DFT results

compound & system & theory & remark & orbital MR (B ⊥ I, Bλ = 100 T nm, three-axis average) [%] & orbital MR (B ⊥ I, Bλ = 1000 T nm, three-axis average) [%] & longitudinal orbital magnetoresistance Δρ/ρ at Bℓ = 100 T nm, averaged over three axes [%] & longitudinal orbital magnetoresistance Δρ/ρ at Bℓ = 1000 T nm, averaged over three axes [%] \\
\hline
m-Ni$_4$B$_3$ & at the r2SCAN equilibrium geometry, lattice constants ordered b < a < c & PBEsol + Boltzmann transport with a constant mean free path & not checked against measurements & 1.9 & 46 & 1.2 & 24 \\
hcp thallium & r2SCAN-optimized geometry & PBEsol + Boltzmann transport with a constant mean free path & not checked against measurements & 1.4 & 30 & 0.66 & 12 \\